crystal & space group & case & method & distance between the film's outermost nuclei [Å] \\
\hline
WN (10-10) surface & P6_3mc, No. 186 & 7.5-Å-thick slab & LDA & 5.852 \\